First-principles data

Formula; System; Theory; Remark; ¹⁷O quadrupolar coupling constant C_Q [MHz]
amorphous InGaZnO4 (cooled at 3 K/ps); "O atom (bonded to 1 In, 1 Ga and 2 Zn; 2.85 Å from the defect) at an O vacancy (charge 0; the missing O was bonded to 1 In, 1 Ga and 2 Zn; nearest metals Zn at 1.7 Å, Ga at 1.8 Å, Zn at 2.3 Å, In at 2.4 Å and Zn at 2.9 Å)"; LAK on r2SCAN geometries; "such values missed their lab check; a learned potential made the glass"; -1.50